DFT results

| compound | symmetry | case | method | remark | result |
|---|---|---|---|---|---|
| amorphous form of InGaZnO4 | - | Ga atom (bonded to 4 O; 3.48 Å from the defect) at an O vacancy (charge +2; the missing O was bonded to 3 In; nearest metals In at 2.1 Å, In at 2.2 Å, In at 2.2 Å, Zn at 3.0 Å and In at 3.2 Å) | LAK on r²SCAN geometries | such values missed their lab check; a learned potential made the glass | C_Q(⁷¹Ga) -16.1 MHz |
| α-quartz silicon dioxide | #154 | interstitial Cu (Cu_i), charge 0, spin 1/2, about C2 symmetry, nucleus: O with 2 Si at 1.61 to 1.62 Å, 3.01 Å from the atom with the most spin, mean of 2 alike | HSE | this charge is never the stable one | oxygen-17 hyperfine interaction tensor eigenvalue closest to zero -5.75 MHz; ¹⁷O principal hyperfine coupling constant (middle by magnitude) -5.86 MHz; ¹⁷O A-tensor eigenvalue of largest magnitude -7.16 MHz; core-polarization contribution to the ¹⁷O isotropic hyperfine coupling constant 0.08 MHz |
| adsorbate-free Rh(111) | - | C atom (in C4H12N2Si; bonded to 3 H and N; one of 4 alike) of reacted SiH2(NMe2)2 (split into C4H12N2Si (on Rh) and 2 × H (on Rh)), coverage 1.01 per nm² | r²SCAN+rVV10 | other products may be lower | minimum C–H bond length 1.09 Å; longest C–H bond length 1.10 Å; r(C-N) 1.45 Å; height above the topmost non-hydrogen atom of the adsorbate-free surface 4.7 Å |
| HfO2 (bulk) | P21/c | etch reaction HfO2(s) + 4 Hhfac(g) → Hf(hfac)4(g) + 2 H2O(g) | ωB97M-V//r²SCAN+rVV10 | only r2SCAN+rVV10 has a lab check's verdict | total reaction energy per atom removed -0.74 eV |
| gaseous WOI2 | - | name: diiodooxotungsten | ωB97M-V//ωB97X-D3(BJ) | the singlet is spin-contaminated, so the true gap may differ much | ΔE_elec(singlet − triplet) 0.16 eV |
| the fcc Rh(111) / Os2Al3-type Ru2Al3(110) junction | - | listed from the bottom up, matched at 15:3 surface cells, strained by up to 1.5%, each crystal's close-packed rows turned from the last one's by 25° | RPBE | the same calculation in r2SCAN missed its lab check; an idealized interface | Rh/Ru2Al3 work of adhesion, Rh lower and Ru2Al3 upper 3.29 J m⁻² |
| reaction AlF2(g) + e⁻ → AlF(g) + F⁻(g) | - | - | ωB97M-V//ωB97X-D3(BJ) | not checked against measurements | thermochemical reaction threshold ΔE(0 K) 0.97 eV |
| amorphous HfO2 with 6.7 OH/nm² | - | reaction Hf(NEtMe)4 → HfC12H32N4(H)* (in which the surface's O-H bond parts, with what it took from the surface in brackets; Hf(NEtMe)4 = tetrakis(ethylmethylamido)hafnium) at a full inhibitor layer of bis(dimethylamino)dimethylsilane (bound by SiMe2(NMe2)2 + H* → SiC4H12N* + C2H7N; 1.7 per nm²), less one molecule per cell,, 1.19 nm² cell | r²SCAN+rVV10 | one patch of a glass that a learned potential made | d(N–H) of the reacting pair at the TS 1.30 Å; d(O–H) of the reacting pair at the TS 1.21 Å; d(Hf–O) of the reacting pair at the TS 4.20 Å |
| amorphous InGaZnO_x (In/Ga/Zn molar ratio 1/3/2) | - | O atom (bonded to 1 In and 2 Ga at 1.82 to 2.25 Å), defect-free, quenched sample 1 | LAK on r²SCAN geometries | such values missed their lab check; a learned potential made the glass | ¹⁷O C_Q 4.48 MHz |
| Mo on Ta's site in amorphous Ta50C25N25 | - | mean over sites | r²SCAN | not checked against measurements; a learned potential made the glass | substitution energy relative to bulk Mo and bulk Ta 0.99 eV |
| (001) face of silicon (2×1 structure, rest of the surface covered with H) | - | band of the rock of CH3 bonded to Ge (2 modes per cell) at the reacting site after the step SiH3CH3(g) → SiH3* + CH3* (at neighbouring atoms of two dimers in one row (bare Ge and bare Ge)), 2.4 nm² cell | GGA-PBEsol | not checked against measurements; the product may have lower forms | IR intensity per cell from the dynamic dipole normal to the surface 0.7 km/mol |
| a 4-atom Ag cluster on bare TiN(111), ending in Ti | - | lowest flat-lying form | GGA-PBEsol | the slab's magnetism may be an artefact | shortest Ag-Ag bond length in the cluster 2.91 Å; minimum distance to surface Ti atoms 2.70 Å; Q_Bader of the cluster -2.24 e; total Hirshfeld spin moment of the cluster 0.0 Bohr magnetons; binding energy of the cluster to the surface, relative to the free cluster in the same frozen geometry (positive if bound) 8.82 eV |